Computed values

We ran PBEsol+DMFT on Al2CoMn2Fe (space group I4/mmm) and found that its largest lasting moment of a d shell in the paramagnet is 2.709 μB and its largest instantaneous moment of a d shell is 3.040 μB.
When LaH2Br (space group R-3m) (at 4.5 GPa) is calculated with HSE06+D3, the volume is 17 Å³/atom.
When HgMg3O4 (space group C2/m) is calculated with GGA-PBEsol, the volume is 11 Å³/atom.
We ran r2SCAN+SOC on SnLaMg (space group P6_3/mmc) and found that its density of states within about 0.2 eV of the Fermi level is 0.592 states/eV per atom.
We ran PBE0 on Ca2BaS3 (space group P-3m1) (same cell size and shape as BaSr2S3) and found that its calculated smallest direct gap is 4.529 eV.
We ran r2SCAN+rVV10 on monoclinic CaGe2O5 and found that its energy of formation is -2.3 eV/atom.
We ran r²SCAN on Al2MnV (space group F-43m) and found that its energy of formation is -0.2 eV/atom.
When MgTa3 (space group P4/mmm) is calculated with HSE, the energy of formation is 0.2 eV/atom.